antipolar orthorhombic (Pbca) ZrO2 with Sc on 18.8% of the cation sites and compensating vacancies on 4.69% of the O sites, stress-free, one quasi-random Zr26Sc6O61 cell by r2SCAN+rVV10 => volume per cation site 33.37 Å³
charge-compensated La/Y co-doped polar orthorhombic Hf0.5Zr0.5O2 (Pca2_1) with La on 3.12% and Y on 3.12% of cation sites and vacancies on 1.56% of O sites, fully relaxed, single Hf15Zr15LaYO63 SQS by r2SCAN+rVV10 => volume per cation site 33.94 Å³, mean polar displacement of the anions from their fluorite sites 0.278 Å